DFT results

B3LYP-D4/C-PCM with no outer waters run on [ReO3F(H2O)2] (solvent: water), geometry: distorted octahedral, multiplicity: 1 finished: r(Re–F) = 1.957 Å, shortest bond length from Re to oxo = 1.712 Å, longest bond length from Re to oxo = 1.720 Å, Re–O distance to the aqua ligand = 2.293 Å
B3LYP-D4/C-PCM with no outer waters run on [ReO3F(OH)]− in water, distorted trigonal bipyramidal, singlet finished: r(Re–F) = 2.047 Å, d(Re–O_oxo) = 1.725 Å, d(Re–OH) = 1.941 Å